Calculations on the 57Fe Mössbauer spectrum of WFe2P12 (Pbcn) with r²SCAN yield an isomer shift against α-iron (Fe) of -0.02 mm/s, a quadrupole splitting (Fe) of 0.48 mm/s, a field gradient Vzz (Fe) of 2.89 ×10²¹ V/m² and a field gradient's asymmetry (Fe) of 0.13. With r²SCAN, we obtain for the 57Fe Mössbauer resonance in orthorhombic FeRuSi2 (Pmma) an isomer shift against α-iron (Fe) of 0.28 mm/s, a quadrupole splitting (Fe) of 0.32 mm/s, a field gradient Vzz (Fe) of 1.86 ×10²¹ V/m² and a field gradient's asymmetry (Fe) of 0.38. Calculations on the 57Fe Mössbauer resonance in filled skutterudite TbFe4P12 with r²SCAN yield an isomer shift against α-iron (Fe) of 0.00 mm/s, a quadrupole splitting (Fe) of 0.61 mm/s, a field gradient Vzz (Fe) of 3.67 ×10²¹ V/m² and a field gradient's asymmetry (Fe) of 0.00. Calculations on the 57Fe Mössbauer spectrum of TaFeAs (F-43m) with r²SCAN yield an isomer shift against α-iron (Fe) of -0.01 mm/s and a quadrupole splitting (Fe) of 0.00 mm/s. Calculations on the 57Fe Mössbauer resonance in trigonal AgFe2I6Cl2 (P-3) with r2SCAN+rVV10 yield an isomer shift against α-iron (Fe) of 0.30 mm/s, a quadrupole splitting (Fe) of -0.59 mm/s, a field gradient Vzz (Fe) of -3.53 ×10²¹ V/m², a field gradient's asymmetry (Fe) of 0.00 and a spin moment in atomic sphere (Fe) of 3.54 μB. With r2SCAN+rVV10, we obtain for the 57Fe Mössbauer resonance in orthorhombic FeI2F2 (Cmmm) an isomer shift against α-iron (Fe) of 0.36 mm/s, a quadrupole splitting (Fe) of -2.68 mm/s, a field gradient Vzz (Fe) of -16.1 ×10²¹ V/m², a field gradient's asymmetry (Fe) of 0.02 and a spin moment in atomic sphere (Fe) of 3.54 μB. With r2SCAN+rVV10, we obtain for the 57Fe Mössbauer resonance in triclinic C26H40FeN2O2 (P-1) an isomer shift against α-iron (Fe) of 0.44 mm/s, a quadrupole splitting (Fe) of 2.12 mm/s, a field gradient Vzz (Fe) of 12.7 ×10²¹ V/m² and a field gradient's asymmetry (Fe) of 0.04. Calculations on the 57Fe Mössbauer spectrum of Ti8FeZn3 (P4/mmm) with r²SCAN yield an isomer shift against α-iron (Fe) of -0.26 mm/s, a quadrupole splitting (Fe) of -0.05 mm/s, a field gradient Vzz (Fe) of -0.31 ×10²¹ V/m² and a field gradient's asymmetry (Fe) of 0.00. With r²SCAN, we obtain for the 57Fe Mössbauer spectrum of NbFeP (Pnma) an isomer shift against α-iron (Fe) of 0.22 mm/s, a quadrupole splitting (Fe) of 0.39 mm/s, a field gradient Vzz (Fe) of 2.07 ×10²¹ V/m² and a field gradient's asymmetry (Fe) of 0.96. Calculations on the 57Fe Mössbauer spectrum of KHgFe2I8 (P-1) with r2SCAN+rVV10 yield an isomer shift against α-iron (Fe) of 0.49 mm/s, a quadrupole splitting (Fe) of 1.03 mm/s, a field gradient Vzz (Fe) of 6.09 ×10²¹ V/m², a field gradient's asymmetry (Fe) of 0.31 and a spin moment in atomic sphere (Fe) of 3.61 μB. Calculations on the 57Fe Mössbauer resonance in trigonal BaMg2FeH8 (P-3m1) with r²SCAN yield an isomer shift against α-iron (Fe) of -0.04 mm/s, a quadrupole splitting (Fe) of -0.09 mm/s, a field gradient Vzz (Fe) of -0.57 ×10²¹ V/m² and a field gradient's asymmetry (Fe) of 0.00. Calculations on the 57Fe Mössbauer resonance in triclinic C19H15FeNO3 (P-1) with r2SCAN+rVV10 yield an isomer shift against α-iron (Fe) of 0.40 mm/s, a quadrupole splitting (Fe) of 1.78 mm/s, a field gradient Vzz (Fe) of 10.6 ×10²¹ V/m² and a field gradient's asymmetry (Fe) of 0.21.